Calculated properties

Al5N2SbP2 (space group Cm)
functional: r2SCAN+D4
calculated band gap: 0.00 eV

KRb3Cl4F4 (space group Amm2)
functional: M08-HX
calculated band gap: 7.76 eV

8H-SiC (space group P6_3mc), uniaxial strain ∥ [1-100]: -3%
functional: mTASK
calculated band gap: 2.04 eV
measured: unstrained SiC (8H, P63mc): band gap 2.86 eV (indirect, exciton gap)

Li3Tl2Br5 (space group C2/m)
functional: HSE06
calculated band gap: 3.96 eV

CdSiPBi (space group I2_12_12_1), uniaxial strain ∥ [010]: +1.2%
functional: HSE06
calculated band gap: 0.30 eV

ZrTi3B4 (space group Pmm2)
functional: PBEsol
calculated band gap: 0.00 eV

CaHfN2 (space group I-42d)
functional: DD-RSH-CAM
calculated band gap: 3.94 eV

LuZrTi2P2 (space group I4mm), (001) biaxial strain, ε = +1.5%
functional: r2SCAN+D3(BJ)
calculated band gap: 0.00 eV